Compound & Space group & Case & Theory & Result \\
\hline
Mg3Al2Se6 & R3 & (02-21) surface & DFT-r2SCAN & surface energy γ 0.53 J m-2 \\
CuMn$_2$S$_4$ & No. 227 & - & DFT-r2SCAN & K$_0$ 88 GPa \\